First-principles data

1. Zr2AlSi2 (P-1, #2), gallium-for-aluminum substitution (Ga_Al), 1 out of 6: r2SCAN meta-GGA unit-cell parameter a 5.237 angstrom, unit-cell parameter b 5.325 angstrom, c lattice constant 7.251 angstrom, ⟨d⟩ from the doped site to its 4 NNs 2.564 angstrom, relative change in volume per atom -0.036 %